First-principles data

Crystal & Space group & System & Functional & Remark & Calculated largest energy gap near the Fermi level [eV] & Calculated highest occupied to lowest unoccupied eigenvalue gap [eV] \\
\hline
Ga$_{2}$Al$_{4}$AsSb$_{5}$ & C2, No. 5 & substitutional Ge on the Sb site (site 2 of 5), sublattice concentration 1/15 & PBEsol & - & 0.675 & 0.000 \\
Ba$_{3}$UAgS$_{6}$ & R$\bar{3}$c, No. 167 & - & HSE06 & doubtful: the k-points may have missed a band edge, or a crossing of bands & 2.922 & 2.922 \\
K2HgGeI6 & R3 & Cd substituting for Hg, 1 in 4 & HSE06 & - & 2.155 & 2.155 \\
Mg$_{2}$CdSn$_{3}$O$_{6}$ & P1, No. 1 & substitutional N on the O site (site 2 of 3), sublattice concentration 1/12 & r2SCAN+rVV10 & - & 1.206 & 0.184 \\